Computed values

crystal & case & functional & remark & ¹⁷O NMR quadrupolar coupling parameter C_Q [MHz] \\
\hline
low-density non-crystalline InGaZnO$_{4}$ (mass density 5.53 g/cm³) & O atom (bonded to 3 In and 1 Zn at 1.94 to 2.27 Å), quenched sample no. 8, free of defects & r²SCAN with semicore states & such values missed their lab check; a learned potential made the glass & 3.13 \\